Within TASK, an O vacancy with added H near the interface of amorphous HfO2 on amorphous Al2O3 (5.5 Å into the amorphous HfO2 from interface 1) (remark: one site in one model; shallow levels aren't counted; the passivant doesn't stay bonded at the defect; includes a wider rearrangement of the stack) is found to have a preferred charge state for a Fermi level at the valence band top of amorphous HfO₂ of 3 e and a most stable charge state when EF lies at the CBM of a-HfO₂ of 1 e.